Simulation summary

Ca₃AsP₂ (space group P6̄2m), neutral As interstitial (Asᵢ), vs. pure elements, 36 atoms/cell
functional: PET-OMat-S (machine-learned potential)
formation energy: 1.1 eV

Ti₃NbGe₅Si₃ (space group P2)
functional: optB86b-vdW
density of states within about 0.4 eV of the Fermi level: 0.324 states/eV per atom